DFT results

DFT-r2SCAN run on near-interface N_O in an a-SiO2/a-InGaZnO4 stack, 3.0 Å into the amorphous InGaZnO4 from interface 1, at a site bonded to 1 Ga + 1 In + 2 Zn, Fermi level at the VBM of amorphous InGaZnO4, against N2 molecules and O2 molecules (remark: one site in one model; includes a wider rearrangement of the stack; not converged with the cell's size; not checked against measurements) finished: ΔEf, charge state +2 = 3.00 eV
LAK on r2SCAN geometries run on amorphous oxide of Ga and Zn in the atomic ratio 5:1, Ga atom (bonded to 4 O; 3.85 Å from the defect) at an O vacancy holding one H (charge +1; as H on metal; the missing O was bonded to 2 Ga and 1 Zn; nearest metals Ga at 2.0 Å, Ga at 2.0 Å, Zn at 2.6 Å, Ga at 3.1 Å and Ga at 3.3 Å) (remark: such values missed their lab check; a learned potential made the glass) finished: ⁷¹Ga quadrupole coupling constant (C_Q) = 20.6 MHz
PBE0-D4//rev-vdW-DF2 run on solid Ta(C5H15N2Si)2(NHtBu)(NtBu) (C5H15N2Si has SMILES CN(C)[N-][Si](C)(C)C), molecular crystal, space group P21/c, 4 formula units per primitive cell, hypothetical packing copied from the Nb analogue, an ordered model of a disordered crystal (remark: the same calculation in rev-vdW-DF2 missed its lab check on differences between like compounds) finished: ΔE_sub (static, no vibrations) = 109.8 kJ mol⁻¹, enthalpy of sublimation at 298 K, estimated as the static sublimation energy minus 2RT = 104.9 kJ mol⁻¹, D4 contribution to ΔE_sub (static) = 131.5 kJ mol⁻¹
PBEsol on r2SCAN+rVV10 geometries run on wurtzite Al0.86Sc0.14N(0001) thin-film capacitor with its top and bottom Ta(111) electrodes shorted together, thickness 8 cation layers, zigzag-chain ordering of the minority cation, bcc-Ta strained to the film's in-plane lattice, single domain, abrupt interfaces (remark: the same calculation in HSE06 missed its lab check; an electrode reconstructed) finished: φBn at the interface where P points from the electrode into the film = 1.38 eV, EC − EF at the interface that the polarisation points towards = 1.29 eV, hole Schottky barrier height with polarization pointing away from the interface = 1.87 eV, hole Schottky barrier height with polarization pointing toward the interface = 1.97 eV
r2SCAN on HSE06 geometries run on cubic Y2O3, v_{Y}–Si_{Y} complex, charge -1, spin 1/2, on the Y site with 6 O at a mean 2.28 Å and the Y site with 6 O at a mean 2.28 Å, about C1 symmetry, nucleus: O with 4 Y at 2.21 to 2.33 Å, 2.78 Å from the atom with the most spin (remark: this charge is never the stable one) finished: ¹⁷O quadrupole coupling constant = 0.88 MHz, N↑ − N↓ in the atom's Voronoi cell = 0.051 electrons
DFT-r2SCAN run on GaAs (F-43m) with Hf on 1.56% of the Ga sites (3.4×10²⁰ cm⁻³), periodic array of neutral dopants, at the undoped r2SCAN lattice, no spin-orbit coupling (remark: not checked against measurements; dopant states pin the Fermi level, so the carrier count is an estimate) finished: EF − EC (rigid-band approximation, undoped host at the same electron concentration) = 0.330 eV, DOS at the Fermi level in the rigid-band approximation (undoped host, same electron density) = 1e+20 per eV per cm³
PBEsol ΔSCF on r2SCAN+rVV10 geometries run on clean anatase TiO2(101) surface, N atom (bonded to 3 H, and to Ti of the surface) of intact adsorbed NH3, 0.86 nm⁻² coverage finished: N 1s core ionization energy (relative to the vacuum level of the surface with no adsorbate, calibrated using one experimental peak) = 405.77 eV
harmonic transition-state theory on RPBE//rev-vdW-DF2 run on (CH3)2NNH2(ads) → CH3N(CH2)NH2(ads) + H(ads) on Ru(0001) at a F precoverage of 11.8 nm⁻², cell cross-section 1.02 nm^2 (remark: the barrier may be too high, as the path starts above the reactants' lowest state; may be too fast, as any rise to the separated fragments isn't counted) finished: 200 °C forward rate constant, log10(k/s⁻¹) = -5.5, 300 °C forward rate constant, log10(k/s⁻¹) = -2.5, 400 °C forward rate constant, log10(k/s⁻¹) = -0.4